| Compound | Symmetry | System | Method | Ionization energy [eV] |
|---|---|---|---|---|
| (010)-oriented α-OsP$_4$ surface | P2$_1$/c | 18.7 Å slab | GGA-PBEsol | 5.4 |